Calculated properties

Compound, System, Theory, Remark, Result
amorphous Ga-Zn oxide (Ga:Zn = 1:1), hydroxyl's O at interstitial H (charge -1; with two electrons trapped on metals), HSE06 ΔSCF on r2SCAN geometries, a learned potential made the glass; some sites may ionize in a larger cell; most sites include a lasting rearrangement of the glass, dispersion (1 s.d.) of oxygen 1s core-level shifts among 33 sites 0.45 eV
amorphous phase of In-Ga-Zn-O with 2:1:2 cation stoichiometry, hydroxyl's O at interstitial H (charge +1), HSE06 ΔSCF on r2SCAN geometries, a learned potential made the glass; some sites aren't minima in HSE06; some sites include a lasting rearrangement of the glass, dispersion (1 s.d.) of oxygen 1s core-level shifts among 28 sites 0.39 eV